Simulation summary

- Pt (Fm$\bar{3}$m): PBE bulk modulus B 250 GPa [experimental value: bulk modulus = 278.3 GPa (fcc)]
- CuMnO2 (P-1), +1.5% uniaxial strain along [001]: PBE electron effective mass m* 0.95 m₀